Relaxed structures from a DFT study of these cases:
- a 2-atom Ta cluster on bare β-Si3N4(0001)
- a single Ta adatom on bare β-Si3N4(0001)
- a 3-atom Ta cluster on bare β-Si3N4(0001)
- a 4-atom Ta cluster on bare β-Si3N4(0001)
- a 5-atom Ta cluster on bare β-Si3N4(0001)
- a 6-atom Ta cluster on bare β-Si3N4(0001)

They can include metastable forms and reference structures, such as a clean host or a free molecule. Learned potentials proposed many of the starting structures, and made any amorphous part.

A slab (H18N60Si45Ta4), relaxed in r2SCAN+rVV10 with the first 60 atoms held:
127
Lattice="13.1581 0 0 -6.5791 11.3953 0 0 0 25.8" pbc="T T F"
H 10.907 0.976 2
H 6.859 1.36 2
H 1.971 1.461 2
H 4.328 4.775 2
H 0.28 5.159 2
H 8.55 5.26 2
H -2.251 8.573 2
H 6.859 8.957 2
H 1.971 9.058 2
H 4.547 1.866 2.36
H -0.658 2.726 2.36
H 9.269 3.005 2.36
H -2.032 5.664 2.36
H 5.922 6.525 2.36
H 2.69 6.803 2.36
H 4.547 9.463 2.36
H -0.657 10.323 2.36
H -3.889 10.601 2.36
N 8.772 0 3.197
Si 10.487 0.212 3.197
Si 7.731 1.379 3.197
Si 1.52 2.207 3.197
N -0.204 2.392 3.197
N 4.609 2.426 3.197
N 8.752 2.779 3.197
N 2.193 3.798 3.197
Si 3.908 4.011 3.197
Si 1.152 5.177 3.197
Si 8.099 6.006 3.197
N -1.97 6.225 3.197
N 6.376 6.19 3.197
N 2.173 6.577 3.197
N -4.386 7.597 3.197
Si -2.672 7.809 3.197
Si 7.731 8.975 3.197
Si 1.52 9.804 3.197
N -0.204 9.989 3.197
N 4.609 10.023 3.197
N -4.406 10.375 3.197
N 4.386 0 4.649
N 10.985 1.02 4.649
N 1.97 1.372 4.649
N 6.782 1.406 4.649
Si 5.059 1.591 4.649
Si -1.152 2.42 4.649
Si 9.251 3.586 4.649
N -2.193 3.798 4.649
N 4.406 4.818 4.649
N 0.203 5.205 4.649
N 8.549 5.171 4.649
Si -1.52 5.39 4.649
Si 5.427 6.218 4.649
Si 2.672 7.384 4.649
N 4.386 7.597 4.649
N -2.173 8.617 4.649
N 1.97 8.969 4.649
N 6.782 9.003 4.649
Si 5.059 9.188 4.649
Si -1.152 10.017 4.649
Si -3.908 11.183 4.649
Si 10.48 0.198 6.071
Si 7.732 1.405 6.115
Si 1.51 2.221 6.071
N -0.218 2.353 6.107
N 4.606 2.404 6.091
N 8.773 2.787 6.091
N 2.201 3.822 6.134
Si 3.93 3.996 6.115
Si 1.169 5.214 6.076
Si 8.075 5.994 6.115
N -1.931 6.202 6.119
N 6.358 6.204 6.092
N 2.174 6.622 6.119
N -4.37 7.579 6.134
Si -2.648 7.776 6.076
Si 7.747 8.977 6.071
Si 1.479 9.801 6.076
N -0.243 9.967 6.119
N 4.651 10.03 6.107
N -4.433 10.409 6.107
N 2.169 11.391 6.134
N 10.868 1.056 7.538
N 2.061 1.456 7.539
N 6.809 8.883 7.538
Si 5.021 1.528 7.555
N 6.779 1.519 7.572
Si -1.144 2.379 7.63
Si 9.325 3.584 7.555
N -2.149 3.791 7.603
N 4.505 4.766 7.572
N 0.247 5.145 7.551
N 8.453 5.111 7.572
Si -1.477 5.384 7.643
Si 5.391 6.284 7.556
Si 2.655 7.425 7.643
N 4.37 7.64 7.603
N -2.247 8.608 7.552
N 2 9.037 7.551
Si 5.091 9.216 7.631
Si -1.178 9.982 7.643
Si -3.948 11.197 7.631
N -2.222 11.361 7.604
Ta 6.58 3.8 8.386
Si 1.352 2.396 8.765
Si 1.397 5.24 8.801
Si -2.739 7.566 8.801
Si -5.181 9.026 8.765
Si 1.342 9.984 8.801
Si 3.828 11.369 8.765
N 4.734 2.523 8.906
N 8.609 2.835 8.907
N 6.396 6.037 8.908
N -0.229 2.33 9.03
N -1.962 6.181 9.037
N 2.207 6.606 9.036
N -0.246 10.005 9.037
N 4.677 10.033 9.03
N -4.448 10.43 9.03
Si 7.631 1.431 9.273
N 2.188 3.798 9.265
Si 4.004 4.071 9.273
Si 8.101 5.894 9.275
N -4.384 7.602 9.265
N 2.196 11.391 9.265
Ta 5.828 2.485 10.728
Ta 8.085 3.804 10.724
Ta 5.813 5.103 10.727

A slab (H18N60Si45Ta4, net moment 4 μB), relaxed in r2SCAN+rVV10 with the first 60 atoms held:
127
Lattice="13.1581 0 0 -6.5791 11.3953 0 0 0 25.8" pbc="T T F"
H 10.907 0.976 2
H 6.859 1.36 2
H 1.971 1.461 2
H 4.328 4.775 2
H 0.28 5.159 2
H 8.55 5.26 2
H -2.251 8.573 2
H 6.859 8.957 2
H 1.971 9.058 2
H 4.547 1.866 2.36
H -0.658 2.726 2.36
H 9.269 3.005 2.36
H -2.032 5.664 2.36
H 5.922 6.525 2.36
H 2.69 6.803 2.36
H 4.547 9.463 2.36
H -0.657 10.323 2.36
H -3.889 10.601 2.36
N 8.772 0 3.197
Si 10.487 0.212 3.197
Si 7.731 1.379 3.197
Si 1.52 2.207 3.197
N -0.204 2.392 3.197
N 4.609 2.426 3.197
N 8.752 2.779 3.197
N 2.193 3.798 3.197
Si 3.908 4.011 3.197
Si 1.152 5.177 3.197
Si 8.099 6.006 3.197
N -1.97 6.225 3.197
N 6.376 6.19 3.197
N 2.173 6.577 3.197
N -4.386 7.597 3.197
Si -2.672 7.809 3.197
Si 7.731 8.975 3.197
Si 1.52 9.804 3.197
N -0.204 9.989 3.197
N 4.609 10.023 3.197
N -4.406 10.375 3.197
N 4.386 0 4.649
N 10.985 1.02 4.649
N 1.97 1.372 4.649
N 6.782 1.406 4.649
Si 5.059 1.591 4.649
Si -1.152 2.42 4.649
Si 9.251 3.586 4.649
N -2.193 3.798 4.649
N 4.406 4.818 4.649
N 0.203 5.205 4.649
N 8.549 5.171 4.649
Si -1.52 5.39 4.649
Si 5.427 6.218 4.649
Si 2.672 7.384 4.649
N 4.386 7.597 4.649
N -2.173 8.617 4.649
N 1.97 8.969 4.649
N 6.782 9.003 4.649
Si 5.059 9.188 4.649
Si -1.152 10.017 4.649
Si -3.908 11.183 4.649
N 4.606 10.05 6.041
N 8.743 0.019 6.105
Si 10.45 0.232 6.094
Si 7.721 1.413 6.089
Si 1.499 2.219 6.059
N -0.232 2.362 6.138
N 4.657 2.405 6.125
N 8.724 2.841 6.133
N 2.199 3.799 6.106
Si 3.923 3.97 6.069
Si 1.157 5.183 6.112
Si 8.086 5.996 6.088
N 6.349 6.141 6.12
N -1.959 6.207 6.118
N 2.197 6.578 6.083
N 8.762 7.575 6.091
Si -2.677 7.794 6.1
Si 7.776 8.994 6.07
Si 1.493 9.813 6.096
N -0.237 9.955 6.126
N -4.414 10.429 6.122
Si 5.133 9.236 7.424
N 2.119 1.488 7.497
N 4.325 4.844 7.535
Si 2.712 7.417 7.505
N -2.385 8.71 7.512
N 6.806 8.929 7.457
N 2.097 9.004 7.471
N 10.875 1.008 7.553
N 6.775 1.271 7.559
N 0.231 5.14 7.565
N 8.529 5.236 7.629
Si -1.493 5.392 7.619
Si 5.418 6.17 7.599
Si -1.178 9.941 7.622
Si -3.936 11.218 7.642
Si 5.056 1.58 7.677
Si -1.191 2.342 7.655
Si 9.228 3.58 7.697
N -2.184 3.793 7.717
N 4.442 7.631 7.692
N -2.194 11.361 7.757
Si 7.964 1.313 8.777
Si 1.423 2.377 8.756
Si 3.785 3.828 8.803
Si 7.889 6.29 8.809
N -1.799 6.442 8.937
N 2.283 6.535 8.894
N -0.12 9.458 8.944
N 4.701 10.02 8.891
N -0.145 1.961 9.019
N 4.579 2.452 9.037
N 8.732 2.705 9.033
N -4.876 10.673 8.987
Si 10.489 0.212 9.114
N 6.257 6.349 9.088
Si -2.715 7.902 9.058
Si 7.567 9.093 9.055
Si 1.647 9.559 9.093
Si 1.008 5.368 9.15
N 8.694 7.705 9.245
N 2.151 11.27 9.245
N 2.119 3.845 9.259
Ta 6.326 11.164 9.802
Ta -0.389 7.687 9.86
Ta 4.891 8.185 9.879
Ta 2.558 7.542 10.552

A slab (H18N60Si45Ta4, net moment 2 μB), relaxed in r2SCAN+rVV10 with the first 60 atoms held:
127
Lattice="13.1581 0 0 -6.5791 11.3953 0 0 0 25.8" pbc="T T F"
H 10.907 0.976 2
H 6.859 1.36 2
H 1.971 1.461 2
H 4.328 4.775 2
H 0.28 5.159 2
H 8.55 5.26 2
H -2.251 8.573 2
H 6.859 8.957 2
H 1.971 9.058 2
H 4.547 1.866 2.36
H -0.658 2.726 2.36
H 9.269 3.005 2.36
H -2.032 5.664 2.36
H 5.922 6.525 2.36
H 2.69 6.803 2.36
H 4.547 9.463 2.36
H -0.657 10.323 2.36
H -3.889 10.601 2.36
N 8.772 0 3.197
Si 10.487 0.212 3.197
Si 7.731 1.379 3.197
Si 1.52 2.207 3.197
N -0.204 2.392 3.197
N 4.609 2.426 3.197
N 8.752 2.779 3.197
N 2.193 3.798 3.197
Si 3.908 4.011 3.197
Si 1.152 5.177 3.197
Si 8.099 6.006 3.197
N -1.97 6.225 3.197
N 6.376 6.19 3.197
N 2.173 6.577 3.197
N -4.386 7.597 3.197
Si -2.672 7.809 3.197
Si 7.731 8.975 3.197
Si 1.52 9.804 3.197
N -0.204 9.989 3.197
N 4.609 10.023 3.197
N -4.406 10.375 3.197
N 4.386 0 4.649
N 10.985 1.02 4.649
N 1.97 1.372 4.649
N 6.782 1.406 4.649
Si 5.059 1.591 4.649
Si -1.152 2.42 4.649
Si 9.251 3.586 4.649
N -2.193 3.798 4.649
N 4.406 4.818 4.649
N 0.203 5.205 4.649
N 8.549 5.171 4.649
Si -1.52 5.39 4.649
Si 5.427 6.218 4.649
Si 2.672 7.384 4.649
N 4.386 7.597 4.649
N -2.173 8.617 4.649
N 1.97 8.969 4.649
N 6.782 9.003 4.649
Si 5.059 9.188 4.649
Si -1.152 10.017 4.649
Si -3.908 11.183 4.649
Si 10.479 0.198 6.071
Si 7.733 1.406 6.113
Si 1.511 2.222 6.071
N -0.218 2.351 6.108
N 4.603 2.402 6.093
N 8.775 2.786 6.093
N 2.201 3.822 6.133
Si 3.929 3.995 6.114
Si 1.169 5.213 6.076
Si 8.074 5.995 6.114
N -1.931 6.203 6.119
N 6.358 6.207 6.093
N 2.173 6.621 6.119
N -4.37 7.579 6.133
Si -2.65 7.777 6.076
Si 7.747 8.976 6.071
Si 1.48 9.802 6.076
N -0.242 9.966 6.119
N 4.652 10.031 6.108
N -4.434 10.409 6.108
N 2.169 11.391 6.133
N 10.866 1.058 7.539
N 2.063 1.456 7.539
N 6.809 8.881 7.539
Si 5.024 1.53 7.558
N 6.78 1.524 7.568
Si -1.146 2.38 7.631
Si 9.321 3.586 7.558
N -2.153 3.791 7.606
N 4.508 4.761 7.568
N 0.246 5.144 7.55
N 8.448 5.111 7.568
Si -1.478 5.384 7.643
Si 5.391 6.28 7.558
Si 2.655 7.424 7.643
N 4.372 7.636 7.605
N -2.248 8.611 7.55
N 2.001 9.036 7.55
Si 5.091 9.213 7.631
Si -1.178 9.983 7.643
Si -3.945 11.197 7.631
N -2.22 11.364 7.606
Ta 6.58 3.8 8.399
Si 1.352 2.395 8.765
Si 1.396 5.239 8.799
Si -2.74 7.567 8.799
Si -5.181 9.027 8.765
Si 1.344 9.984 8.799
Si 3.828 11.369 8.766
N 4.748 2.526 8.918
N 8.598 2.846 8.918
N 6.393 6.022 8.919
N -0.229 2.326 9.029
N -1.957 6.186 9.035
N 2.2 6.608 9.035
N -0.244 9.997 9.035
N 4.679 10.034 9.029
N -4.451 10.431 9.029
Si 7.621 1.425 9.276
N 2.189 3.797 9.264
Si 4.003 4.082 9.275
Si 8.112 5.889 9.277
N -4.386 7.602 9.265
N 2.196 11.391 9.265
Ta 5.824 2.487 10.741
Ta 8.086 3.799 10.736
Ta 5.818 5.107 10.739

A slab (H18N60Si45Ta4), relaxed in r2SCAN+rVV10 with the first 60 atoms held:
127
Lattice="13.1581 0 0 -6.5791 11.3953 0 0 0 25.8" pbc="T T F"
H 10.907 0.976 2
H 6.859 1.36 2
H 1.971 1.461 2
H 4.328 4.775 2
H 0.28 5.159 2
H 8.55 5.26 2
H -2.251 8.573 2
H 6.859 8.957 2
H 1.971 9.058 2
H 4.547 1.866 2.36
H -0.658 2.726 2.36
H 9.269 3.005 2.36
H -2.032 5.664 2.36
H 5.922 6.525 2.36
H 2.69 6.803 2.36
H 4.547 9.463 2.36
H -0.657 10.323 2.36
H -3.889 10.601 2.36
N 8.772 0 3.197
Si 10.487 0.212 3.197
Si 7.731 1.379 3.197
Si 1.52 2.207 3.197
N -0.204 2.392 3.197
N 4.609 2.426 3.197
N 8.752 2.779 3.197
N 2.193 3.798 3.197
Si 3.908 4.011 3.197
Si 1.152 5.177 3.197
Si 8.099 6.006 3.197
N -1.97 6.225 3.197
N 6.376 6.19 3.197
N 2.173 6.577 3.197
N -4.386 7.597 3.197
Si -2.672 7.809 3.197
Si 7.731 8.975 3.197
Si 1.52 9.804 3.197
N -0.204 9.989 3.197
N 4.609 10.023 3.197
N -4.406 10.375 3.197
N 4.386 0 4.649
N 10.985 1.02 4.649
N 1.97 1.372 4.649
N 6.782 1.406 4.649
Si 5.059 1.591 4.649
Si -1.152 2.42 4.649
Si 9.251 3.586 4.649
N -2.193 3.798 4.649
N 4.406 4.818 4.649
N 0.203 5.205 4.649
N 8.549 5.171 4.649
Si -1.52 5.39 4.649
Si 5.427 6.218 4.649
Si 2.672 7.384 4.649
N 4.386 7.597 4.649
N -2.173 8.617 4.649
N 1.97 8.969 4.649
N 6.782 9.003 4.649
Si 5.059 9.188 4.649
Si -1.152 10.017 4.649
Si -3.908 11.183 4.649
Si 10.479 0.198 6.07
Si 7.73 1.403 6.118
Si 1.511 2.221 6.072
N -0.217 2.352 6.106
N 4.611 2.407 6.09
N 8.766 2.791 6.093
N 2.202 3.821 6.137
Si 3.929 3.998 6.12
Si 1.169 5.213 6.077
Si 8.076 5.996 6.118
N -1.932 6.202 6.118
N 6.359 6.201 6.087
N 2.173 6.62 6.117
N -4.37 7.579 6.135
Si -2.649 7.777 6.076
Si 7.747 8.977 6.07
Si 1.481 9.801 6.076
N -0.24 9.967 6.117
N 4.651 10.032 6.106
N -4.434 10.408 6.105
N 2.169 11.392 6.134
N 10.866 1.058 7.536
N 2.057 1.453 7.538
N -2.239 8.607 7.55
N 6.811 8.887 7.536
Si 5.011 1.523 7.554
N 6.774 1.511 7.582
Si -1.144 2.377 7.628
Si 9.33 3.585 7.552
N -2.147 3.79 7.596
N 4.509 4.765 7.587
N 0.247 5.148 7.551
N 8.461 5.114 7.587
Si -1.475 5.383 7.641
Si 5.397 6.29 7.552
Si 2.657 7.424 7.64
N 4.37 7.64 7.591
N 1.997 9.034 7.551
Si 5.093 9.214 7.628
Si -1.177 9.983 7.639
Si -3.949 11.196 7.628
N -2.224 11.356 7.592
Ta 6.562 3.787 8.372
Si 1.348 2.39 8.767
Si 1.394 5.241 8.803
Si -2.729 7.57 8.802
Si -5.181 9.028 8.764
Si 1.344 9.985 8.799
Si 3.834 11.367 8.763
N 4.694 2.502 8.9
N 8.608 2.843 8.9
N 6.415 6.084 8.886
N -0.233 2.323 9.029
N -1.963 6.179 9.034
N 2.213 6.601 9.031
N -0.244 10.006 9.032
N 4.681 10.032 9.027
N -4.449 10.431 9.029
Si 7.64 1.432 9.267
N 2.179 3.795 9.266
Si 3.99 4.052 9.284
Si 8.114 5.907 9.259
N -4.375 7.606 9.259
N 2.2 11.393 9.252
Ta 5.84 2.517 10.697
Ta 8.136 3.744 10.744
Ta 5.922 5.088 10.681

A slab (H18N60Si45Ta4, net moment 2 μB), relaxed in r2SCAN+rVV10 with the first 60 atoms held:
127
Lattice="13.1581 0 0 -6.5791 11.3953 0 0 0 25.8" pbc="T T F"
H 10.907 0.976 2
H 6.859 1.36 2
H 1.971 1.461 2
H 4.328 4.775 2
H 0.28 5.159 2
H 8.55 5.26 2
H -2.251 8.573 2
H 6.859 8.957 2
H 1.971 9.058 2
H 4.547 1.866 2.36
H -0.658 2.726 2.36
H 9.269 3.005 2.36
H -2.032 5.664 2.36
H 5.922 6.525 2.36
H 2.69 6.803 2.36
H 4.547 9.463 2.36
H -0.657 10.323 2.36
H -3.889 10.601 2.36
N 8.772 0 3.197
Si 10.487 0.212 3.197
Si 7.731 1.379 3.197
Si 1.52 2.207 3.197
N -0.204 2.392 3.197
N 4.609 2.426 3.197
N 8.752 2.779 3.197
N 2.193 3.798 3.197
Si 3.908 4.011 3.197
Si 1.152 5.177 3.197
Si 8.099 6.006 3.197
N -1.97 6.225 3.197
N 6.376 6.19 3.197
N 2.173 6.577 3.197
N -4.386 7.597 3.197
Si -2.672 7.809 3.197
Si 7.731 8.975 3.197
Si 1.52 9.804 3.197
N -0.204 9.989 3.197
N 4.609 10.023 3.197
N -4.406 10.375 3.197
N 4.386 0 4.649
N 10.985 1.02 4.649
N 1.97 1.372 4.649
N 6.782 1.406 4.649
Si 5.059 1.591 4.649
Si -1.152 2.42 4.649
Si 9.251 3.586 4.649
N -2.193 3.798 4.649
N 4.406 4.818 4.649
N 0.203 5.205 4.649
N 8.549 5.171 4.649
Si -1.52 5.39 4.649
Si 5.427 6.218 4.649
Si 2.672 7.384 4.649
N 4.386 7.597 4.649
N -2.173 8.617 4.649
N 1.97 8.969 4.649
N 6.782 9.003 4.649
Si 5.059 9.188 4.649
Si -1.152 10.017 4.649
Si -3.908 11.183 4.649
Si 10.519 0.204 6.089
Si 7.759 1.347 6.094
Si 1.494 2.185 6.097
N -0.238 2.371 6.119
N 4.622 2.414 6.089
N 8.727 2.787 6.103
Si 3.904 3.991 6.094
Si 1.118 5.154 6.141
Si 8.116 6.042 6.119
N -2.04 6.201 6.077
N 6.376 6.241 6.08
N 2.167 6.543 6.061
N -4.35 7.639 6.138
Si -2.625 7.833 6.135
Si 7.775 9.011 6.058
Si 1.479 9.813 6.087
N -0.232 9.967 6.1
N 4.683 10.022 6.12
N -4.41 10.432 6.119
N 2.243 11.37 6.11
N 2.173 3.783 6.174
N 6.796 1.118 7.457
Si 5.139 1.535 7.492
N 4.417 4.83 7.486
N 0.119 5.234 7.53
Si -1.621 5.329 7.503
Si 5.407 6.22 7.512
Si 2.583 7.393 7.46
N 6.855 8.898 7.536
N 1.941 8.957 7.493
N 11.005 0.972 7.608
N 2.062 1.443 7.564
Si 9.136 3.614 7.588
N 10.87 3.741 7.645
N 8.537 5.244 7.59
N -2.089 8.588 7.622
Si 5.182 9.206 7.564
N 4.388 0.001 7.675
Si -1.126 2.429 7.669
N 4.347 7.632 7.67
Si -1.098 10.036 7.652
Si -3.916 11.2 7.668
Si -5.067 8.909 8.748
Si 1.506 2.509 8.797
Si 3.849 11.332 8.812
N 5.169 2.582 8.854
N 8.271 2.99 8.923
N -0.102 2.554 8.988
N -1.632 6.209 9.009
N 6.297 6.371 8.956
N 2.228 6.726 8.983
N -4.398 10.342 9.02
N 0.031 10.25 8.972
Si 7.249 0.555 9.092
Si 4.272 4.028 9.06
Si -2.495 7.717 9.13
Si 1.651 9.568 9.141
N 4.638 9.875 9.059
Si 0.093 5.691 9.247
Si 7.99 5.889 9.19
N -4.289 7.479 9.226
N 2.277 11.279 9.277
N 2.609 3.582 9.471
Ta 3.772 7.969 9.774
Ta 6.752 3.037 9.911
Ta 2.613 5.431 10.369
Ta 5.416 5.704 10.62

A slab (H18N60Si45Ta4), relaxed in PBEsol with the first 60 atoms held:
127
Lattice="13.1581 0 0 -6.5791 11.3953 0 0 0 25.8" pbc="T T F"
H 10.907 0.976 2
H 6.859 1.36 2
H 1.971 1.461 2
H 4.328 4.775 2
H 0.28 5.159 2
H 8.55 5.26 2
H -2.251 8.573 2
H 6.859 8.957 2
H 1.971 9.058 2
H 4.547 1.866 2.36
H -0.658 2.726 2.36
H 9.269 3.005 2.36
H -2.032 5.664 2.36
H 5.922 6.525 2.36
H 2.69 6.803 2.36
H 4.547 9.463 2.36
H -0.657 10.323 2.36
H -3.889 10.601 2.36
N 8.772 0 3.197
Si 10.487 0.212 3.197
Si 7.731 1.379 3.197
Si 1.52 2.207 3.197
N -0.204 2.392 3.197
N 4.609 2.426 3.197
N 8.752 2.779 3.197
N 2.193 3.798 3.197
Si 3.908 4.011 3.197
Si 1.152 5.177 3.197
Si 8.099 6.006 3.197
N -1.97 6.225 3.197
N 6.376 6.19 3.197
N 2.173 6.577 3.197
N -4.386 7.597 3.197
Si -2.672 7.809 3.197
Si 7.731 8.975 3.197
Si 1.52 9.804 3.197
N -0.204 9.989 3.197
N 4.609 10.023 3.197
N -4.406 10.375 3.197
N 4.386 0 4.649
N 10.985 1.02 4.649
N 1.97 1.372 4.649
N 6.782 1.406 4.649
Si 5.059 1.591 4.649
Si -1.152 2.42 4.649
Si 9.251 3.586 4.649
N -2.193 3.798 4.649
N 4.406 4.818 4.649
N 0.203 5.205 4.649
N 8.549 5.171 4.649
Si -1.52 5.39 4.649
Si 5.427 6.218 4.649
Si 2.672 7.384 4.649
N 4.386 7.597 4.649
N -2.173 8.617 4.649
N 1.97 8.969 4.649
N 6.782 9.003 4.649
Si 5.059 9.188 4.649
Si -1.152 10.017 4.649
Si -3.908 11.183 4.649
Si 10.477 0.203 6.079
Si 7.724 1.404 6.125
Si 1.516 2.22 6.079
N -0.215 2.353 6.112
N 4.602 2.406 6.095
N 8.773 2.783 6.095
Si 3.932 4.004 6.125
Si 1.164 5.212 6.086
Si 8.08 5.988 6.125
N -1.93 6.204 6.126
N 6.362 6.207 6.095
N 2.172 6.622 6.126
Si -2.647 7.781 6.086
Si 7.744 8.972 6.079
Si 1.483 9.797 6.086
N -0.242 9.965 6.126
N 4.649 10.033 6.112
N -4.434 10.405 6.112
N 2.201 3.824 6.151
N -4.369 7.577 6.152
N 2.167 11.39 6.152
N 10.86 1.07 7.546
N 2.075 1.455 7.546
N 6.801 8.871 7.546
Si 5.013 1.536 7.565
N 6.774 1.533 7.588
Si -1.136 2.382 7.639
Si 9.322 3.573 7.565
N -2.15 3.79 7.611
N 4.519 4.762 7.588
N 0.24 5.148 7.566
N 8.443 5.1 7.588
Si 5.402 6.286 7.565
N 4.372 7.639 7.611
N -2.241 8.613 7.566
N 2 9.029 7.565
Si 5.084 9.22 7.639
Si -3.948 11.188 7.639
N -2.222 11.362 7.611
Si -1.488 5.388 7.655
Si 2.657 7.413 7.655
Si -1.17 9.99 7.655
Ta 6.579 3.799 8.378
Si 1.354 2.396 8.773
Si 1.401 5.227 8.815
Si -2.753 7.569 8.815
Si -5.182 9.025 8.774
Si 1.352 9.995 8.815
Si 3.827 11.37 8.774
N 4.744 2.537 8.924
N 8.59 2.839 8.924
N 6.403 6.019 8.924
N -0.232 2.329 9.054
N -1.987 6.168 9.062
N 2.23 6.591 9.062
N -0.244 10.032 9.062
N 4.679 10.03 9.054
N -4.447 10.433 9.054
N 8.779 0.007 9.303
Si 7.611 1.428 9.302
N 2.196 3.789 9.303
Si 4.011 4.089 9.302
Si 8.115 5.878 9.303
N 8.762 7.6 9.303
Ta 5.813 2.509 10.739
Ta 8.075 3.78 10.737
Ta 5.843 5.105 10.739

A slab (H18N60Si45Ta4), relaxed in rev-vdW-DF2 with the first 60 atoms held:
127
Lattice="13.1581 0 0 -6.5791 11.3953 0 0 0 25.8" pbc="T T F"
H 10.907 0.976 2
H 6.859 1.36 2
H 1.971 1.461 2
H 4.328 4.775 2
H 0.28 5.159 2
H 8.55 5.26 2
H -2.251 8.573 2
H 6.859 8.957 2
H 1.971 9.058 2
H 4.547 1.866 2.36
H -0.658 2.726 2.36
H 9.269 3.005 2.36
H -2.032 5.664 2.36
H 5.922 6.525 2.36
H 2.69 6.803 2.36
H 4.547 9.463 2.36
H -0.657 10.323 2.36
H -3.889 10.601 2.36
N 8.772 0 3.197
Si 10.487 0.212 3.197
Si 7.731 1.379 3.197
Si 1.52 2.207 3.197
N -0.204 2.392 3.197
N 4.609 2.426 3.197
N 8.752 2.779 3.197
N 2.193 3.798 3.197
Si 3.908 4.011 3.197
Si 1.152 5.177 3.197
Si 8.099 6.006 3.197
N -1.97 6.225 3.197
N 6.376 6.19 3.197
N 2.173 6.577 3.197
N -4.386 7.597 3.197
Si -2.672 7.809 3.197
Si 7.731 8.975 3.197
Si 1.52 9.804 3.197
N -0.204 9.989 3.197
N 4.609 10.023 3.197
N -4.406 10.375 3.197
N 4.386 0 4.649
N 10.985 1.02 4.649
N 1.97 1.372 4.649
N 6.782 1.406 4.649
Si 5.059 1.591 4.649
Si -1.152 2.42 4.649
Si 9.251 3.586 4.649
N -2.193 3.798 4.649
N 4.406 4.818 4.649
N 0.203 5.205 4.649
N 8.549 5.171 4.649
Si -1.52 5.39 4.649
Si 5.427 6.218 4.649
Si 2.672 7.384 4.649
N 4.386 7.597 4.649
N -2.173 8.617 4.649
N 1.97 8.969 4.649
N 6.782 9.003 4.649
Si 5.059 9.188 4.649
Si -1.152 10.017 4.649
Si -3.908 11.183 4.649
Si 10.477 0.202 6.084
Si 7.723 1.404 6.131
Si 1.515 2.221 6.084
N -0.218 2.35 6.119
N 4.605 2.405 6.102
N 8.773 2.786 6.102
Si 3.933 4.005 6.131
Si 1.164 5.213 6.091
Si 8.08 5.987 6.131
N -1.931 6.202 6.131
N 6.359 6.205 6.102
N 2.174 6.622 6.131
Si -2.646 7.781 6.091
Si 7.745 8.973 6.084
Si 1.482 9.797 6.091
N -0.243 9.967 6.131
N 4.652 10.032 6.119
N -4.435 10.409 6.119
N 2.202 3.824 6.15
N -4.369 7.577 6.151
N 2.167 11.39 6.151
N 10.862 1.059 7.559
N 2.065 1.459 7.559
Si 5.013 1.536 7.578
N 6.775 1.525 7.601
Si 9.322 3.573 7.578
N -2.149 3.789 7.62
N 4.512 4.765 7.601
N 8.449 5.105 7.601
N 0.242 5.151 7.574
Si 5.402 6.287 7.578
N 4.372 7.64 7.62
N -2.24 8.61 7.574
N 6.81 8.877 7.559
N 1.997 9.03 7.574
N -2.224 11.362 7.62
Si -1.14 2.376 7.65
Si -1.484 5.388 7.664
Si 2.655 7.416 7.664
Si 5.092 9.22 7.65
Si -1.171 9.987 7.664
Si -3.952 11.195 7.65
Ta 6.579 3.799 8.407
Si 1.349 2.38 8.809
Si 1.378 5.239 8.85
Si -2.731 7.582 8.85
Si -5.193 9.038 8.809
Si 1.353 9.969 8.85
Si 3.844 11.374 8.809
N 4.732 2.53 8.945
N 8.602 2.832 8.944
N 6.403 6.033 8.945
N -0.243 2.319 9.073
N -1.978 6.17 9.077
N 2.225 6.598 9.077
N -0.248 10.023 9.077
N 4.692 10.025 9.073
N -4.449 10.446 9.073
Si 7.625 1.418 9.32
N 2.18 3.792 9.314
Si 3.996 4.083 9.32
Si 8.116 5.894 9.321
N -4.386 7.612 9.315
N 2.205 11.387 9.315
Ta 5.817 2.491 10.775
Ta 8.088 3.791 10.773
Ta 5.826 5.111 10.775
